First-principles data

NbIr$_{3}$ (111) deposited on MgF$_{2}$ (101) | r2SCAN+rVV10 with HSE06 band edges (remark: this method failed a lab check: a barrier's change between two metals on one substrate) | electron barrier: 3.77 eV | hole barrier: 5.86 eV
AgInTe$_{2}$ (001) on a CdTe (100) substrate, lattice match 2 | r2SCAN+rVV10 | work of separation: 1.37 J/m² | shortest distance across: 2.79 Å | interface dipole: -0.13 eV
NbC on Ge(001) | r2SCAN with HSE06 band edges (remark: this method failed its lab check) | electron barrier: 0.57 eV | hole barrier: 0.08 eV
P6/mmm HfB2(11-20) on P-1 HfZrO4(101) [baddeleyite (-101)] | r2SCAN+rVV10 | shortest distance across: 1.48 Å | interface dipole: 0.81 eV